Computed values

crystal	space group	system	functional	result
Ga₅N₂SbAs₂	P1, triclinic	-	PBEsol	mean distance from Sb to its 4 nearest neighbours 2.580 Å
Pb₅SSe₂Te₂(112̄0) slab	R3m, rhombohedral	d_slab = 8.8 Å	RPBE	ionization potential 4.61 eV